Simulation summary

* In₂SbAlN₄ (I-4): r²SCAN (remark: doubtful: the gap is so narrow that the bands may be inverted) hole effective mass mh* harmonically averaged over directions 1.755 m_e
* GeC (R3m): PET-MAD-S 1.6 (machine-learned potential) average volume per atom 11.9 Å³ per atom
* V₅C₂N₃ (R-3m): PET-OMat-S (machine-learned potential) average volume per atom 8.9 Å³ per atom
* NbCoAl₂ (I-4m2): LDA (VWN) DOS within ~0.2 eV of EF 0.762 states/eV per atom, average electron speed at the Fermi level 2.638 10⁵ m/s
* WMo₃Te₈ (P-6m2): rVV10 electron band mass 0.54 m_e
* SnGe3S4 (C2/m), -2% biaxial strain in the (001) plane: r²SCAN a 12.62 Å, b-axis lattice constant 3.807 Å, c lattice constant 6.989 Å, density 4.689 g cm⁻³, average nearest-neighbor distance ⟨dNN⟩ 2.583 Å, shortest center-to-vertex distance in the Ge coordination polyhedron 2.491 Å
* WMo (Cmmm), -1.5% biaxial strain in the (010) plane: PW91 (remark: doubtful) E_strain 10.78 meV/atom
* Cu₅NiSn₂ (Pmm2), ε_[001] = -1.2%, uniaxial: r²SCAN a 4.311 Å, b-axis lattice constant 5.363 Å, c lattice constant 4.742 Å, density 9.297 g cm⁻³, average nearest-neighbor distance ⟨dNN⟩ 2.602 Å, shortest center-to-vertex distance in the Cu coordination polyhedron 2.560 Å
* Pb2CdS2Se (P3m1): GGA-PBE average volume per atom 25.7 Å³ per atom
* 4H-SiC (P63mc): GGA-PBEsol a 3.085 Å, c lattice constant 10.10 Å, density 3.199 g cm⁻³, average nearest-neighbor distance ⟨dNN⟩ 1.889 Å [experimental value: a = 3.073, c = 10.115 Å (4H), density 3.2 g/cm³ (4H)]
* CuInW₂O₈ (P2): r²SCAN (remark: doubtful: it includes the strain energy of another functional's geometry) E_form -2.00 eV/atom
* rock-salt HfC (Fm-3m): GGA-PBE νH 0.196, polycrystalline longitudinal sound velocity 6.231 km s⁻¹, polycrystalline shear wave velocity 3.833 km s⁻¹, Debye temperature from elastic wave velocities 540.6 K [experimental value: Poisson's ratio 0.18 (cubic), Debye temperature 552 K (NaCl type, from elastic constants)]
* PbO, two-dimensional (2D) nanosheet, in the SnO lattice: r²SCAN (remark: doubtful: two programs disagree under PBEsol) VBM depth below vacuum 5.25 eV
* GaAl₃O₆ (R32): MACE-MPA-0+D3(BJ) (machine-learned potential) energy relative to the R3 ordering 1.844 meV/atom
* MoCrBi4 (C2), +3% uniaxial strain along [001]: GGA-PBEsol a 12.38 Å, b-axis lattice constant 6.715 Å, c lattice constant 9.611 Å, density 10.64 g cm⁻³, average nearest-neighbor distance ⟨dNN⟩ 2.797 Å, shortest center-to-vertex distance in the Mo coordination polyhedron 2.778 Å
* Ga3Zn (Pm-3m): GGA-PBEsol density 6.804 g cm⁻³, average nearest-neighbor distance ⟨dNN⟩ 2.872 Å, a 4.062 Å, average distance from the Ga site to its 12 nearest neighbors 2.872 Å